compound & symmetry & method & ρ [g cm⁻³] & energy relative to competing phases [meV per atom] & cohesive energy per atom [eV atom⁻¹] & electronic density of states at the Fermi level N(E_F) [per eV per atom] \\
\hline
Sc3B3C7 & Pm & DFT (PBE) & 3.57 & 75 & 6.97 & 0.19 \\
MnRhP & F-43m & DFT (r2SCAN) & 6.86 & 281 & 4.49 & 0.47 \\